DFT results

compound & symmetry & system & functional & result & measured \\
\hline
Pd$_{3}$Zn$_{4}$ & Immm, No. 71 & - & r2SCAN & density 9.90 g/cm³; energy above competing phases 15 meV/atom; cohesive energy 3.12 eV/atom; states at Fermi level 0.23 per eV per atom & - \\
As$_{2}$Pd$_{7}$Y & I4/mmm, No. 139 & - & r2SCAN & density 9.64 g/cm³; energy above competing phases 23 meV/atom; cohesive energy 4.46 eV/atom; states at Fermi level 0.46 per eV per atom & - \\
BaCuS$_{3}$Y & Cmcm, No. 63 & - & r2SCAN+rVV10 & density 4.69 g/cm³; energy above competing phases -61 meV/atom; cohesive energy 5.32 eV/atom & - \\
Nb$_{3}$Se$_{8}$W & Pm, No. 6 & - & optB86b-vdW & density 7.07 g/cm³; energy above competing phases 9 meV/atom; states at Fermi level 0.71 per eV per atom & - \\
DyAgSe2 & P212121 & - & r2SCANh & density 7.18 g/cm³; energy above competing phases 8 meV/atom & density = 7.12 g/cm³ (orthorhombic, AgErSe2 type, X-ray) \\
Hf$_{2}$N & Pnnm, No. 58 & nonmagnetic calculation & r2SCAN & density 13.44 g/cm³; cohesive energy 7.26 eV/atom; states at Fermi level 0.377 per eV per atom & - \\
SrSmGa3O7 & Cmm2 & - & r2SCAN & density 5.54 g/cm³; energy above competing phases 11 meV/atom & - \\
La2Co2AlC & Immm & - & r2SCAN & density 6.27 g/cm³; energy above competing phases -2 meV/atom; cohesive energy 5.06 eV/atom; states at Fermi level 0.56 per eV per atom & - \\
Ni2ZnSi2 & P-3m1 & - & r2SCAN & density 6.37 g/cm³; energy above competing phases 17 meV/atom; cohesive energy 4.40 eV/atom; states at Fermi level 0.22 per eV per atom & - \\
O$_{27}$Sb$_{10}$Sr$_{8}$ & R-3, No. 148 & - & r2SCAN & density 5.94 g/cm³; energy above competing phases 268 meV/atom; cohesive energy 4.55 eV/atom & - \\
CoGaTi & P-62m, No. 189 & - & r2SCAN & density 7.27 g/cm³; energy above competing phases 47 meV/atom; cohesive energy 4.55 eV/atom; states at Fermi level 0.51 per eV per atom & - \\
Mg$_{2}$S$_{4}$SeZn$_{3}$ & I-4m2, No. 119 & - & r2SCAN+rVV10 & density 3.55 g/cm³; energy above competing phases 53 meV/atom; cohesive energy 3.55 eV/atom & - \\
Ag$_{2}$GeTe$_{4}$Zn & I-4, No. 82 & - & r2SCAN+rVV10 & density 5.99 g/cm³; energy above competing phases -1 meV/atom; cohesive energy 2.94 eV/atom & - \\
GeSiTe$_{3}$ & P-31m, No. 162 & - & r2SCAN+D4 & density 5.49 g/cm³; energy above competing phases 15 meV/atom; states at Fermi level 0.47 per eV per atom & - \\
AuGeNa & Imm2, No. 44 & - & r2SCAN & density 8.04 g/cm³; energy above competing phases -45 meV/atom; cohesive energy 3.12 eV/atom; states at Fermi level 0.26 per eV per atom & - \\
rhombohedral Nd$_2$CoOs$_3$ & R-3m & - & r2SCAN & density 13.91 g/cm³; energy above competing phases 2 meV/atom; states at Fermi level 0.73 per eV per atom & - \\
NTi$_{2}$Zn & P6$_{3}$/mmc, No. 194 & - & r2SCAN & density 5.59 g/cm³; energy above competing phases 39 meV/atom; cohesive energy 5.05 eV/atom; states at Fermi level 0.47 per eV per atom & - \\
CdCsGdSe$_{3}$ & Cmcm, No. 63 & - & r2SCAN & density 5.44 g/cm³; energy above competing phases -11 meV/atom; cohesive energy 3.82 eV/atom & density = 5.621 g/cm³ (orthorhombic, 153 K, X-ray density) \\
Bi$_{2}$Cd$_{2}$K & P4/nmm, No. 129 & - & r2SCAN+rVV10 & density 7.07 g/cm³; energy above competing phases 6 meV/atom; cohesive energy 1.99 eV/atom; states at Fermi level 0.16 per eV per atom & - \\
rhombohedral Bi$_{2}$Se$_{3}$ & - & - & optB86b-vdW & density 7.50 g/cm³; energy above competing phases -69 meV/atom & density = 7.51 g/cm³ (298 K) \\
tetragonal U$_2$RuGa$_8$ & P4/mmm & - & r2SCAN & density 9.23 g/cm³; energy above competing phases -5 meV/atom; cohesive energy 4.06 eV/atom; states at Fermi level 0.35 per eV per atom & - \\
AcMg & Pm-3m, No. 221 & - & r2SCAN & density 5.92 g/cm³; energy above competing phases 9 meV/atom; cohesive energy 2.72 eV/atom; states at Fermi level 1.00 per eV per atom & - \\
CdPPt$_{5}$ & P4/mmm, No. 123 & - & r2SCAN & density 16.90 g/cm³; energy above competing phases -56 meV/atom; cohesive energy 5.11 eV/atom; states at Fermi level 0.40 per eV per atom & - \\
Na$_{8}$Sn$_{3}$ & R-3m, No. 166 & - & r2SCAN & density 2.98 g/cm³; energy above competing phases 2 meV/atom; cohesive energy 1.91 eV/atom; states at Fermi level 0.28 per eV per atom & - \\